Computed values

Task: estimate the LAK + Boltzmann transport with a constant mean free path result for Lu5Ir3 [P63/mcm] (crystal structure from r2SCAN) (remark: the same calculation in r2SCAN missed its lab check; the mean Hall coefficient's sign depends on the scattering that is assumed; may not be converged).
Answer: weak-field ordinary Hall coefficient at 295 K with the magnetic field along the a axis -8.53 ×10⁻¹⁰ m³/C, low-field ordinary R_H (295 K, H ∥ c) 1.81 ×10⁻¹⁰ m³/C and direction-averaged ordinary low-field Hall coefficient R_H at 295 K (negative for electrons) -5.08 ×10⁻¹⁰ m³/C

Q: What does DFT-PBEsol give for the band of the torsion of CH3 bonded to N (mixed with the torsion of CH3 bonded to Si; the lower in wavenumber of 2 such; one mode per cell) at the reacting site after the step O-H* + SiMe2(NMe2)2 → O-SiMe2(NMe2)* + HNMe2 on HfO2(-111) (monoclinic, hydroxylated, terminal OH 2.3/nm², bridging OH 2.3/nm²) (1.3 nm² supercell) (remark: not checked against measurements; the product may have lower forms)?
A: The infrared intensity per cell for polarization perpendicular to the surface is 0.2 km/mol.

Q: What does B2GP-PLYP-D3(BJ)//ωB97X-D3(BJ) give for I⁻ formation from gaseous MnI(CO)2 by electron-induced ion-pair dissociation, leaving Mn(CO)2⁺ (remark: not checked against measurements; spin-contaminated)?
A: The thermochemical threshold E_th(0 K) is 6.31 eV.

Task: estimate the r2SCAN on r2SCAN+rVV10 geometries result for a Cl atom (in Cl5Ta; bonded to Ta, and to Si of the surface) of reacted TaCl5 (inserted into a surface Si-O bond) on dehydrated a-SiO2 surface carrying free OH groups (1.4 per nm²) alongside strained, exposed Si atoms (θ = 0.69 nm⁻²) (remark: one small patch, and a learned potential made the glass; the surface is metastable, as it has a lower form; other products may be lower).
Answer: ground-state q_Bader(Cl) -0.72 e, Cl Bader charge (core-hole state, incl. hole charge) 0.00 e and gain in QTAIM electron population of the adsorbate due to the core hole (exaggerates the charge transfer) 0.19

Q: What does transition-state theory on r2SCAN+rVV10 give for the reaction C4H12NOSi* + H2 → C4H13NOSi + H* at a full inhibitor layer of bis(dimethylamino)dimethylsilane (bound by SiMe2(NMe2)2 + H* → SiC4H12N* + C2H7N; 2.3 per nm²) on hydroxylated monoclinic ZrO2(-111), with 4.5 bridging OH per nm² (1.33 nm² cell, gas at 10 Pa) (remark: this method missed its lab check on layers' densities and losses; a higher saddle may lie on the way; with estimated vibrations)?
A: The Arrhenius parameter E_a for the rate constant from the adsorbed state at 250 °C is 1.69 eV, the lg(A/s⁻¹) for the forward reaction of the adsorbed reactant, T = 250 °C is 11.5, the log10 of the rate constant from the adsorbed state in s⁻¹ at 250 °C is -4.8, the log10 of the reverse rate constant in s⁻¹ at 250 °C is 13.0 and the log10 of the reactive sticking coefficient at 250 °C is -22.1.

Q: What does a collision-limit estimate on ωB97M(2)//PBE0-D3(BJ) give for the gas-phase reaction MnI2 → MnI + I (remark: not checked against measurements)?
A: The upper bound on log10(k∞/s⁻¹) at 200 °C is -17.9, the upper bound on log10(k∞/s⁻¹) at 300 °C is -11.9 and the upper bound on log10(k∞/s⁻¹) at 400 °C is -7.6.

Task: estimate the r2SCAN-D4/SMD//B3LYP-D4 result for the aqueous cleavage of the Si-Sb bond of SiH2(OH)-SbH2 (a cluster model of antimony-doped silicon) by OH⁻ (plus 3 explicit H2O, etchant conc. 1 M, proceeding directly with no adduct on a path other than the lowest found) (remark: this method missed its lab check).
Answer: activation free energy at 25 °C (largest rise from the reactants or any earlier minimum) 61.0 kJ mol⁻¹

Task: estimate the RPBE//rev-vdW-DF2 result for the surface reaction CH2C_ads → CHC_ads + H_ads on single-crystal Cu(111).
Answer: transition-state energy relative to the adsorbed reactant 1.33 eV

Q: What does harmonic transition-state theory on r2SCAN+rVV10//rev-vdW-DF2 give for the dissociation step Al(N(CH3)2)2F(ad) → Al(N(CH3)2)2(ad) + F(ad) on the Al/Co-terminated CoAl(110) slab (remark: the same calculation in rev-vdW-DF2 missed its lab check on barriers; the slab's lower magnetic state isn't used)?
A: The log₁₀ of the forward rate constant k_f (s⁻¹) at 200 °C is 5.4, the log₁₀ of the forward rate constant k_f (s⁻¹) at 300 °C is 7.0, the log₁₀ of the forward rate constant k_f (s⁻¹) at 400 °C is 8.1, the log10(k_rev/s⁻¹) at 300 °C, per site at unit coverages is 13.1 and the base-10 logarithm of the reactive sticking coefficient at 300 °C is 0.0.

Task: estimate the RPBE on rescaled r2SCAN geometries result for interstitial N in Mo [Im-3m] (most stable site, N next to 6 Mo, N taken from N2 gas) (remark: the same calculation in r2SCAN missed its lab check on heats of solution).
Answer: solution energy without ZPE correction 0.95 eV and solution energy E_sol with r²SCAN ZPE 0.97 eV

Task: estimate the DFT (r2SCAN) result for a Si dangling bond (backed by two Ge and one Si) with added CH3 near the interface of HfO2/SiO2 on Si0.75Ge0.25(001) strained to Si (0.6 Å into Si0.75Ge0.25 from interface 4, the lower-side (001) Si0.75Ge0.25–SiO2 interface) (remark: one site in one model; this method missed its lab check).
Answer: C–H separation at charge state 0 1.080 angstrom, harmonic C–H stretching wavenumber in charge state 0 3208 cm⁻¹, C-H stretching-mode wavenumber including anharmonicity, charge state 0 3095 cm⁻¹, harmonic C–deuterium stretch wavenumber, q = 0 2355 cm⁻¹ and anharmonic C-D stretch wavenumber at charge state 0 2294 cm⁻¹

Task: estimate the LAK on r2SCAN geometries result for an O atom (of a hydroxyl; neighbours Ga at 2.13 Å (which has 5 O), In at 2.24 Å (5 O), In at 2.36 Å (6 O), In at 2.57 Å (6 O); H at 1.011 Å; 1.01 Å from the defect) at interstitial H (charge -1; as a hydroxyl; nearest metals Ga at 2.5 Å, In at 2.6 Å, In at 2.8 Å, In at 2.9 Å and In at 3.0 Å) in amorphous ternary oxide containing indium and gallium in a mole ratio of 1 to 1 (remark: such values missed their lab check; a learned potential made the glass; metals trap two of the electrons, and in HSE06 such forms are almost never as stable as charge +1; includes a lasting rearrangement of the glass).
Answer: nuclear quadrupole coupling constant C_Q of ¹⁷O -4.49 MHz and electric field gradient asymmetry parameter 0.55

Q: What does LAK on r2SCAN geometries give for a Zn atom (bonded to 3 O; to 4 O without the defect; 2.62 Å from the defect) at an O vacancy holding one H (charge -1; as H on metal; the missing O was bonded to 1 Ga and 2 Zn; nearest metals Ga at 1.8 Å, Zn at 2.0 Å, Zn at 2.6 Å, Zn at 3.2 Å and Zn at 3.7 Å) in amorphous In-Ga-Zn-O (In:Ga:Zn = 1:1:2) (remark: such values missed their lab check; a learned potential made the glass; it may ionize in a larger cell; metals trap two of the electrons, and in HSE06 such forms are almost never as stable as charge +1; includes a lasting rearrangement of the glass)?
A: The ⁶⁷Zn quadrupolar coupling constant C_Q is 48.3 MHz.

Q: What does optB88-vdW//r2SCAN+rVV10 give for the reaction [C4H9S]* + WCl5 → Cl* + [C4H9S]WCl4 at a full inhibitor layer of butanethiol (bound by BuSH → C4H9S* + ½ H2; 5.6 per nm²) on clean TiN(100) surface (1.78 nm² surface unit cell) (remark: not checked against measurements; other bonds change too; the reference layer relaxed to a lower form)?
A: The energy of the separated products relative to the separated reactants is 0.78 eV.

Q: What does PBE0-D3(BJ)/SMD//B3LYP-D4 give for the aqueous cleavage of the Si-Si bond of Si(SiH3)(SnH3)(OH)-SiH3 (a cluster model of SiGeSn) by HF (3 further explicit waters, etchant at 1 mol/L, associative path) (remark: this method missed its lab check; a structure keeps a stray imaginary mode)?
A: The G(TS2) − G(separated reactants) for Si–Si breaking with 2 H transfers at 25 °C is 98.2 kJ mol⁻¹.

Task: estimate the LAK on r2SCAN geometries result for an O atom (bonded to 1 In, 1 Ga and 2 Zn at 1.87 to 2.17 Å) in amorphous In-Ga-Zn-O (In:Ga:Zn = 2:1:1) (non-defective cell, melt-quench realization 1) (remark: such values missed their lab check; a learned potential made the glass).
Answer: nuclear quadrupole coupling constant C_Q of ¹⁷O 2.91 MHz

Task: estimate the PBEsol + SOC + Landauer transport result for C at the Σ11 (113)[1-10] symmetric tilt grain boundary in fcc Ir (interstitial, 1.17 solute atoms per nm²) (remark: the same calculation in r2SCAN missed its lab check on pure metals' clean boundaries; may not be converged).
Answer: added area-specific resistance vs. the undoped boundary 0.021 fΩ m², specific resistance 0.353 fΩ m², average probability of electron reflection 40.6 % and area-normalised Landauer conductance, G/A 1.152 ×10¹⁵ S/m²

Task: estimate the r2SCAN-D4/SMD//B3LYP-D4 with no outer waters result for the formation of [Sn(NH3)(H2O)5]²⁺ from [Sn(H2O)5]²⁺ and NH3 in water (remark: the same calculation in ωB97M-V/SMD missed its lab check; the method's mean absolute error on like measurements is 8.8 log units).
Answer: lg K for complex formation at 25 °C 5.6

Q: What does B3LYP-D4/C-PCM give for the intermediate in the aqueous cleavage of the Si-O bond of Si(OH)3-OGe(OH)3 (a cluster model of SiGe's oxide) by OH⁻ (3 further explicit waters, etchant at 1 mol/L, associative path; at this point: adduct)?
A: The r(Si–O_leaving) is 1.800 angstrom.

Q: What does CCSD(T) with measured sublimation enthalpies and rev-vdW-DF2's formation energy of the solid give for the reaction MoH2Cp2(g) + Si2H6(g) → MoSi2(s) + CpH(g) + 5/2 C2H2(g) + 7/2 H2(g)?
A: The Δ_rH(298 K) is 2.35 eV.

Q: What does hybrid DFT (HSE06) give for the zinc-zinc pair (Zn_Ga–Zn_Ga) in InGaZnO4 [P2/m] (ordered cations, ground-state configuration in each charge state) (remark: the supercell may bias an open shell's anisotropy; not checked against measurements)?
A: The hydrostatic strain-induced shift in formation energy for charge state q = +1 at ΔV/V = -1.5%, with E_F at the valence band maximum is 169 meV, the hydrostatic strain-induced shift in formation energy for charge state q = +1 at ΔV/V = +1.5%, with E_F at the valence band maximum is -175 meV, the change in defect formation energy at -2% biaxial strain in the (001) plane for charge state +1, with the Fermi level at the VBM is 150 meV, the change in defect formation energy at +2% biaxial strain in the (001) plane for charge state +1, with the Fermi level at the VBM is -85 meV, the formation energy change ΔE_form at the VBM for defect charge +1 (uniaxial stress ∥ [100], -1% strain) is 7 meV and the formation energy change ΔE_form at the VBM for defect charge +1 (uniaxial stress ∥ [100], +1% strain) is -7 meV.

Q: What does scalar-relativistic CCSD(T) give for the isolated neutral Nb–Ta diatomic system (lowest-lying state found, classical elastic scattering, repulsive part of the interaction, vs. relative kinetic energy) (remark: not checked against measurements)?
A: The diffusion cross section at 100 eV is 4.66 Å², the diffusion cross section at 300 eV is 3.16 Å², the diffusion cross section at 1000 eV is 1.87 Å² and the diffusion cross section at 3000 eV is 1.05 Å².

Q: What does PBE0-D3(BJ)//ωB97X-D3(BJ) give for the gas-phase dissociative ionization e⁻ + BCl3(PMe3) → BCl3⁺ + PMe3 + 2 e⁻ (remark: not checked against measurements)?
A: The thermochemical threshold E_th(0 K) is 12.64 eV.

Q: What does HSE06 on r2SCAN geometries give for a Zn atom (bonded to 4 O; to 5 O without the defect; 1.81 Å from the defect) at an O vacancy (charge 0; the missing O was bonded to 1 In, 1 Ga and 1 Zn; nearest metals Ga at 1.6 Å, Zn at 1.8 Å, In at 2.0 Å, Zn at 3.4 Å and Ga at 3.5 Å) in amorphous In-Ga-Zn-O (In:Ga:Zn = 1:2:1) (remark: such values missed their lab check; a learned potential made the glass)?
A: The ⁶⁷Zn quadrupolar coupling constant C_Q is 6.8 MHz.